Simulation summary

Formula  System  Method  Remark  Result
ZnO:Si (P6₃mc) with [Si] = 5.9×10²⁰ cm⁻³ (1.39% of Zn sites)  periodic dopants in charge state q = 0, undoped lattice parameters from r2SCAN, w/o SOC  TASK on r2SCAN geometries  not checked against measurements  E_F relative to the CB edge (undoped host, rigid bands, equal number of added electrons) 1.139 eV; density of states at the Fermi energy for a rigid-band model of the pristine host with equal electron density 2e+21 per eV per cm³
3.0×10²¹ cm⁻³ As-doped SiC (polytype 4H, P63mc, Si-site dopant fraction 6.25%)  ordered array of neutral impurities on quasi-cubic (k) sites, 4 nearest-neighbor C, pure host's r2SCAN lattice, local symmetry 3m, spin-orbit coupling neglected  TASK on r2SCAN geometries  not checked against measurements; another form is close in energy, and other methods may prefer it  E_F relative to the CB edge (undoped host, rigid bands, equal number of added electrons) 0.608 eV; density of states at the Fermi energy for a rigid-band model of the pristine host with equal electron density 1.1e+22 per eV per cm³
Si-doped β-Ga2O3 (C2/m, 1.67% of Ga sites substituted, 6.3×10²⁰ cm⁻³)  neutral impurity under periodic boundary conditions, site surrounded by 4 O, cell held at the undoped r2SCAN lattice, without spin-orbit coupling  DFT (r2SCAN)  not checked against measurements  E_F relative to the CB edge (undoped host, rigid bands, equal number of added electrons) 0.838 eV; density of states at the Fermi energy for a rigid-band model of the pristine host with equal electron density 1.4e+21 per eV per cm³
rhombohedral InGaZnO4 (R3m) with W substituting for 11.1% of the In (1.4×10²¹ dopants per cm³)  Ga and Zn ordered into separate layers, periodic C_1h impurity centers in the neutral charge state, lattice vectors from r2SCAN before doping, SOC off  HSE06 on r2SCAN geometries  not checked against measurements; dopant states pin the Fermi level, so the carrier count is an estimate  E_F relative to the CB edge (undoped host, rigid bands, equal number of added electrons) 0.477 eV; density of states at the Fermi energy for a rigid-band model of the pristine host with equal electron density 7.6e+20 per eV per cm³
GaAs (F-43m) with a substitutional silicon concentration of 1.4×10²¹ cm⁻³ (6.25% of the gallium sublattice)  periodic dopants in charge state q = 0, undoped lattice parameters from r2SCAN, w/o SOC  HSE06 on r2SCAN geometries  not checked against measurements; the sampled k-points may miss some valleys  penetration of the Fermi level into the conduction band 0.846 eV
3C polytype of SiC (F-43m) with tellurium substituting for 6.25% of the carbon at a dopant density of 3.0×10²¹ cm⁻³  periodic dopants in charge state q = 0, undoped lattice parameters from r2SCAN, w/o SOC  LAK on r2SCAN geometries  not checked against measurements  E_F relative to the CB edge (undoped host, rigid bands, equal number of added electrons) 1.380 eV; density of states at the Fermi energy for a rigid-band model of the pristine host with equal electron density 8.2e+21 per eV per cm³
ZnO (P63mc) with Al on 6.25% of the Zn sites (2.6×10²¹ cm⁻³)  periodic array of neutral dopants, at the undoped r2SCAN lattice, no spin-orbit coupling  HSE06 on r2SCAN geometries  not checked against measurements  penetration of the Fermi level into the conduction band 1.807 eV
Ge-site P-doped Si3Ge (P-4m2, P/(P+Ge) = 1.56%, N_P = 1.9×10²⁰ cm⁻³)  periodically doped ordered alloy, neutral impurities, r2SCAN cell parameters from before doping, excluding SOC  TASK on r2SCAN geometries  not checked against measurements; the sampled k-points may miss some valleys  Fermi level relative to the conduction band minimum of the undoped host at the same electron concentration with a jellium background 0.269 eV
GaAs (F-43m) with Si on 3.7% of the Ga sites (8.1×10²⁰ cm⁻³)  periodic array of neutral dopants, at the undoped r2SCAN lattice, no spin-orbit coupling  HSE06 on r2SCAN geometries  not checked against measurements  E_F relative to the CB edge (undoped host, rigid bands, equal number of added electrons) 0.765 eV; density of states at the Fermi energy for a rigid-band model of the pristine host with equal electron density 5.6e+21 per eV per cm³
3C polytype of SiC (F-43m) with phosphorus substituting for 6.25% of the silicon at a dopant density of 3.0×10²¹ cm⁻³  periodic dopants in charge state q = 0, undoped lattice parameters from r2SCAN, w/o SOC  DFT (r2SCAN)  not checked against measurements  Fermi level relative to the conduction band minimum of the undoped host at the same electron concentration with a jellium background 0.963 eV
3C polytype of SiC (F-43m) with tellurium substituting for 6.25% of the silicon at a dopant density of 3.0×10²¹ cm⁻³  periodic dopants in charge state q = 0, undoped lattice parameters from r2SCAN, w/o SOC  TASK on r2SCAN geometries  not checked against measurements; the Fermi level is uncertain  penetration of the Fermi level into the conduction band 1.427 eV
In2O3 (Ia-3) with Cl on 4.17% of the O sites (1.9×10²¹ cm⁻³)  periodic array of neutral dopants, at the undoped r2SCAN lattice, no spin-orbit coupling  LAK on r2SCAN geometries  not checked against measurements  penetration of the Fermi level into the conduction band 1.630 eV